Calculated properties

We ran r²SCAN shifted to the HSE06 gap on GaPmTeO6 in P-31c and found that its refractive index at 589 nm (across c) is 1.89 and its refractive index at 589 nm (along c) is 1.88. We ran r²SCAN+rVV10 on Tl2UPu2Se6 in C2/m and found that its field gradient Vzz (Tl) is -5.09 ×10²¹ V/m² and its field gradient's asymmetry (Tl) is 0.09. We ran r²SCAN+U+rVV10 on Mn3Rb2Br8 in R-3m and found that its Curie Weiss temperature is 3.8 K. We ran r²SCAN+rVV10 on MnCsP2Se7 in C2 and found that its magnetisation is 0.15 T and its spin polarisation at Fermi level is 100 %. When Sr2ZnAl3 in Cm is calculated with r2SCAN meta-GGA, the permittivity at 633 nm (ε1) is 5.9 and the permittivity at 633 nm (ε2) is 29. We ran r²SCAN+rVV10 on ZnCs2I2Br2 in Ama2 and found that its mean Bader charge (Cs) is 0.84 e, its mean Bader charge (Zn) is 0.91 e, its mean Bader charge (I) is -0.61 e and its mean Bader charge (Br) is -0.68 e. When TaSrO2N in Pmn2_1 is calculated with r2SCAN meta-GGA, the distance to the next valence band is 0.00 eV. When SnNiSc in Pnma is calculated with r2SCAN meta-GGA, the colour CIELAB (L*) is 74, the colour CIELAB (a*) is -1, the colour CIELAB (b*) is 2 and the colour CIELAB (C*) is 2. When CaPdPtIn5 in Imm2 is calculated with r2SCAN meta-GGA, the electrons per atom (filled shells, In 5p) is 2.1 and the band centre from the Fermi level (filled shells, In 5p) is -3.40 eV. When CuTaZr in P4/nmm is calculated with r2SCAN meta-GGA, the calculated band gap is 0.00 eV. We ran r2SCAN meta-GGA on Al12Ru4Y3 in P6_3/mmc and found that its bulk modulus is 131 GPa. We ran r2SCAN meta-GGA on PbSr3F8 in I4/mmm and found that its calculated band gap is 5.81 eV. When MnCuGeS4 in Imma is calculated with r2SCAN meta-GGA, the states at the Fermi level per eV per atom of its element (Cu 3d) is 0.15, the states at the Fermi level per eV per atom of its element (Mn 3d) is 0.69, the states at the Fermi level per eV per atom of its element (Ge 4s) is 0.20, the states at the Fermi level per eV per atom of its element (Ge 4p) is 0.027 and the states at the Fermi level per eV per atom of its element (S 3p) is 0.28. We ran r²SCAN + SOC on Ag2NaPO4 in I-42m and found that its valence spin splitting is 0.00 meV and its conduction spin splitting is 0.00 meV. We ran HSE06 hybrid DFT on Chevrel-phase CeMo6Se8 in R-3 and found that its calculated band gap is 0.00 eV. When Fe2Mn3SiC in Cmcm is calculated with r2SCAN meta-GGA, the magnetic moment is 0.00 μB/atom.